Calculated properties

At the r²SCAN+U level, Cu2Pd3O8 (space group Pmn21) shows an incompressibility of 146 GPa.

According to r2SCAN, Sc2TiCN2 (space group P-3m1) has a magnetic moment per atom of 0.00 μ_B/atom.